Calculated properties

monoclinic Cd3Mg2S2Se3 [Cm, no. 8], (010) face, film 4.2 angstroms in thickness by HISS => computed smallest direct gap 3.791 eV
monoclinic CuYBaSe3 [P21/m, no. 11] by r2SCAN => volume 27 Å³/atom
tetragonal RhLaGe [I41md, no. 109], (110) face, film 6.1 angstroms in thickness by HISS+SOC => computed band gap 0.0 eV
orthorhombic NiSc3C4 [Immm, no. 71] by PBEsol => density of states within about 0.4 eV of the Fermi level 0.316 states/eV per atom
triclinic Nb2Cu3O8 [P-1, no. 2], substitutional Be on the Cu site (BeCu) (site 1 of 2), substitution level 1/6 by HSE06 (remark: not the ground state) => computed gap between filled and empty levels 2.845 eV, net spin moment of the cell 5 μB, largest spin moment on one atom 0.756 μB
rock-salt tantalum carbide, substitutional Zr on the Ta site (ZrTa), substitution level 1/27 by TM => substitution energy -0.7 eV
InAl4N2P3 [R3m], As substituting for P (site 2 of 3), 16.7% As by r2SCAN => lattice constant a 3.662 Å, lattice constant c 45.09 Å, change in volume per atom 1.203 %
monoclinic AgNaRbSb [P21/m, no. 11], neutral native Rb interstitial (Rb(i)), 32-site supercell by PBEsol => computed widest gap near the Fermi level 0.798 eV, computed gap between filled and empty levels 0.000 eV
trigonal NiFe2Mn [P3m1, no. 156], (11-20) face, film 7.3 angstroms in thickness by HSE12s => density of states within about 0.2 eV of the Fermi level 0.190 states/eV per atom, spin polarisation near the Fermi level 48.78 %, largest spin moment on one atom 4.489 μB
monoclinic TiHf2N3 [P21/m, no. 11], (100) face, film 5.4 angstroms in thickness by HSE06 => work function 3.8 eV
Pt4SSe5Te2 [P1], neutral Pt vacancy (site 1 of 4), 24-atom cell, from the pure elements by r2SCAN (remark: doubtful: it includes the strain energy of another functional's geometry) => defect formation energy 2.7 eV
monoclinic CaSeO3 (calcium selenite) [P21/c, no. 14], substitutional H on the O site (HO) (site 2 of 3), substitution level 1/24 by HSE06 => substitution energy 4.4 eV
trigonal V2BaF6 [P-31m, no. 162], (11-20) face, film 8.3 angstroms in thickness by PBEsol (remark: not the ground state) => net moment 0.7 μB/atom
monoclinic Ge3Si [Cm, no. 8], neutral Si on the Ge site (SiGe) (site 5 of 12), Si-rich case, periodic cell with 64 atoms by LDA (remark: doubtful: it includes the strain energy of another functional's geometry) => defect formation energy 0.1 eV
Mn4SnSb3 [P-6m2], neutral Mn vacancy (next to 2 Mn and 6 Sb), 32-atom cell by PBEsol => density of states within about 0.4 eV of the Fermi level 0.704 states/eV per atom, spin polarisation near the Fermi level -22.40 %, net spin moment of the cell 41.01 μB, largest spin moment on one atom 2.997 μB
Cs2IrF2Br4 [C2/m], Bi dopant on an Ir site, 1 out of 4 by r2SCAN => computed widest gap near the Fermi level 1.362 eV, computed gap between filled and empty levels 0.000 eV